Calculated properties

| crystal | symmetry | theory | remark | magnetic moment [μB/atom] |
|---|---|---|---|---|
| monoclinic ZnCoP<sub>2</sub>S<sub>6</sub> | No. 4 | r2SCAN+rVV10 | - | 0.0 |
| triclinic Ag<sub>7</sub>ZnGa<sub>7</sub>MoTe<sub>4</sub>S<sub>12</sub> | No. 1 | r²SCAN | - | 0.0 |
| V9Mn8Fe2 | R-3m | r²SCAN | - | 0.3 |
| triclinic Ba<sub>4</sub>Fe<sub>3</sub>Ti(SO<sub>4</sub>)<sub>8</sub> | No. 2 | r2SCAN+U | the magnetic order is undecided | 0.2 |
| Ti8O15 | Cmm2 | r²SCAN | - | 0.0 |
| monoclinic Sc<sub>6</sub>Mg<sub>6</sub>ReAu<sub>11</sub>Sn<sub>12</sub> | No. 6 | r²SCAN | - | 0.0 |
| garnet-type Na<sub>1.5</sub>Li<sub>1.5</sub>CrF<sub>6</sub> | - | r2SCAN+U | the magnetic order is undecided | 0.3 |
| monoclinic CuHgBe<sub>2</sub>InTe<sub>5</sub> | No. 5 | HSE | - | 0.0 |
| monoclinic Rb<sub>7</sub>AgCrMo<sub>7</sub>Sb<sub>8</sub>O<sub>48</sub> | No. 8 | r²SCAN | - | 0.0 |
| Nb2CN | I41/amd | r²SCAN | - | 0.0 |
| monoclinic Ga<sub>12</sub>SbP<sub>11</sub> | No. 8 | r2SCAN+rVV10 | - | 0.0 |
| orthorhombic NaBa<sub>2</sub>La<sub>5</sub>Zn<sub>16</sub>Al<sub>8</sub> | No. 47 | r2SCAN+rVV10 | - | 0.0 |
| trigonal HfTa<sub>16</sub>B<sub>4</sub>C<sub>15</sub> | No. 164 | r²SCAN | - | 0.0 |
| cubic Be<sub>4</sub>B<sub>6</sub>O<sub>13</sub> | No. 217 | HSE | - | 0.0 |
| hexagonal Ac<sub>3</sub>AgSiSe<sub>7</sub> | No. 173 | r2SCAN+rVV10 | - | 0.0 |
| Mn3Rh4PdAgIn3 | #4 | r²SCAN | - | 1.1 |